PBE+D3 gives the neutral point defect B$_\text{P}$ in wurtzite boron phosphide (36-site supercell, μ_P at the P-rich limit) (remark: doubtful: it includes the strain energy of another functional's geometry) a formation energy of 4.30 eV.

revPBE predicts that the (0001) surface of Lu in P63/mmc (5.5 Å film) has a density of states within about 0.2 eV of the Fermi level of 2.707 states/eV per atom.